Calculated properties

ScGe3 (Cmcm) was studied in r²SCAN, where its ⟨γ⟩_Wulff equals 0.99 J/m², its relative area of the most exposed facet family in the Wulff construction equals 30 %, its flatness of the equilibrium crystal habit equals 1.04, its elongation of the crystal's equilibrium form equals 1.07, its Wulff crystal sphericity equals 0.96 and its nanoparticle formation energy (size 5 nm) equals -0.241 eV/atom. LiPd4 (I4/m, No. 87) was studied in r²SCAN, where its largest atom-resolved magnetic moment equals 0.26 Bohr magnetons, its saturation magnetic polarisation Js equals 0.16 T, its magnitude of the spin polarisation of the Fermi-level density of states equals 43 % and its energy change from FM to the most stable non-FM ordering equals 5 meV per magnetic atom. Within GGA-PBEsol, TaNbMo2B4 (Pm, No. 6) is found to have a cell volume per atom of 10.6 Å3/atom. Within r²SCAN+rVV10, CsNb16Si4Te16 (C2/m, No. 12) is found to have a net magnetic moment μ of 0.00 Bohr magnetons per atom. Within G0W0 with spin-orbit coupling, Sr3InN3 (P63/m) is found to have a calculated energy band gap of 1.07 eV. Within HSE, HfPO3N (P4_1, No. 76) is found to have a calculated energy band gap of 4.95 eV. Er3CoI3 (P2_1/m, No. 11) was studied in r²SCAN+rVV10, where its cell volume per atom equals 29.7 Å3/atom. Within r²SCAN, MnScTi2O6 (R3, No. 146) (remark: the magnetic order is undecided) is found to have a largest atom-resolved magnetic moment of 4.07 Bohr magnetons, a saturation magnetic polarisation Js of 0.00 T and an energy change from FM to the most stable non-FM ordering of -1 meV per magnetic atom. Within r²SCAN, a (110)-oriented Ti2TcBe surface (P4/mmm, No. 123) is found to have a WF of 4.63 eV. a (100)-oriented CaHfGeO5 surface (C2/c, No. 15) was studied in r²SCAN, where its E_surf equals 0.92 J/m². The (0001) surface of Nb2S3 (P63/mmc) was studied in r²SCAN, where its WF equals 5.83 eV. Within r²SCANh, K15N16O16BrF32 (P1, No. 1) is found to have a net magnetic moment μ of 0.00 Bohr magnetons per atom.